Calculated properties

| compound | case | theory | remark | result |
|---|---|---|---|---|
| aqueous oxidation of the Si-Si bond of SiH3-SiH3 (a cluster model of silicon) by peracetic acid with HF | one-step oxidation mechanism, with 3 additional explicit waters, etchant as a preformed complex at 1 M | ωB97M-V/C-PCM//B3LYP-D4 | this method missed its lab check | Gibbs energy barrier at 25 °C (largest rise from the reactants or any minimum reached first) 127.8 kJ/mol; log10 of the Eyring rate per bond in s⁻¹ (25 °C, 1 mol/L of preassociated etchant) -9.6 |
| the aqueous cleavage of the Si-N bond of Si(OH)-NH at a corner of the cage Si4(NH)6, whose other corners bear H (a cluster model of silicon nitride) by acid hydrolysis with H3O⁺ | 3 further explicit waters, etchant at 1 mol/L, associative path | LC-ωPBE-D3(BJ)/SMD//B3LYP-D4 | this method missed its lab check; ωB97M-V's Si-N barriers are far below those from measured etch rates | Gibbs energy barrier at 25 °C (largest rise from the reactants or any minimum reached first) 17.2 kJ/mol; log10 of the Eyring rate per bond in s⁻¹ (25 °C, 1 mol/L of etchant) 9.8 |